DFT results

At the DFT-r2SCAN level, TaNbSi2N6 in Pmc21 shows a total magnetic moment per atom of 0.00 Bohr magnetons per atom.
According to DFT-r2SCAN, CaFe2(CO3)4 in P-1 has a total magnetic moment per atom of 0.00 Bohr magnetons per atom.
At the r2SCAN+rVV10 level, Ni$_{3}$PdSb$_{3}$ (nickel palladium antimonide) in #31 shows a total magnetic moment per atom of 0.00 Bohr magnetons per atom.
At the DFT-r2SCAN level, CoIr in P4/mmm shows a total magnetic moment per atom of 0.00 Bohr magnetons per atom.
At the DFT-r2SCAN level, ScMg$_{2}$Si$_{2}$ (scandium magnesium silicide) in #127 shows a total magnetic moment per atom of 0.00 Bohr magnetons per atom.
According to DFT-r2SCAN, intermetallic TiCu$_{3}$Au$_{2}$ in #123 (remark: the magnetic order is undecided) has a total magnetic moment per atom of 0.00 Bohr magnetons per atom.
According to r2SCAN+rVV10, InSnSb (indium tin antimonide) in #156 has a total magnetic moment per atom of 0.00 Bohr magnetons per atom.
At the DFT-r2SCAN level, Nb3N2 in C2/m shows a total magnetic moment per atom of 0.00 Bohr magnetons per atom.
According to DFT-r2SCAN, FeCoGe₂ in R3m, rhombohedral (remark: the magnetic order is undecided) has a total magnetic moment per atom of 0.00 Bohr magnetons per atom.
According to r2SCAN+U, Sr$_{2}$BiFeO$_{6}$ (strontium bismuth iron oxide) in #14 has a total magnetic moment per atom of 0.00 Bohr magnetons per atom.
According to r2SCAN+rVV10, MoSi$_{2}$N$_{4}$ in #160 has a total magnetic moment per atom of 0.00 Bohr magnetons per atom.
At the r2SCAN+U+rVV10 level, CrVF$_{8}$ (chromium vanadium fluoride) in #1 shows a total magnetic moment per atom of 0.00 Bohr magnetons per atom.